Simulation summary

- excess K atom in non-crystalline Na2Si2O5, total charge +1, sample mean over the set of cells: DFT-r2SCAN (remark: not checked against measurements; a learned potential made the glass) E_m for migration 10 Å away from the lowest-energy site 1.08 eV
- amorphous Ga2O3 (a-Ga2O3), Ga atom (bonded to 5 O at 1.86 to 2.04 Å), non-defective cell, melt-quench realization 4: LAK on r2SCAN geometries (remark: such values missed their lab check; a learned potential made the glass) C_Q (e²qQ/h) of ⁷¹Ga -17.0 MHz